crystal  system  method  N–H–C bond angle [degrees]  H···N distance to the nearest acceptor that the N–H bond points toward [Å]  donor–acceptor distance d(N···N) for the closest acceptor faced by N–H [Å]  donor–hydrogen–acceptor angle for N–H and the nearest acceptor it faces (N) [degrees]
zinc blende boron nitride  H interstitial paired with C at the B position, charge +1, C3v symmetry, atom: the defect's H, with 1 N and 1 C as neighbours  r2SCAN meta-GGA  180  2.03  2.87  135